Calculated properties

Crystal; Case; Method; Harmonic wavenumber of the highest-frequency mode [cm⁻¹]
[La(SO4)(H2O)8]⁺(aq); "capped square antiprismatic, singlet, ligand bound by 1 sulfuryl O; ligand, in any protonation state: sulfate"; B3LYP-D4/C-PCM with no outer waters; 3840
[Ce(H2PO4)2(H2O)7]2+ (solvent: water); "tricapped trigonal prismatic, singlet, ligand bound by 2 phosphoryl O, protonated at phosphoryl O ×4; ligand, in any protonation state: phosphate"; B3LYP-D4/C-PCM with no outer waters; 3832
aqueous-phase [Mg(H3SiO4)(OH)(H2O)4]; "octahedral, singlet, ligand bound by 1 O, protonated at O ×3; ligand, in any protonation state: silicate"; B3LYP-D4/C-PCM with no outer waters; 3840
aqueous [Pt(C3H2O4)2]²⁻; "square planar, singlet, ligand bound by 4 carboxyl O; ligand, in any protonation state: malonate"; B3LYP-D4/C-PCM with no outer waters; 3165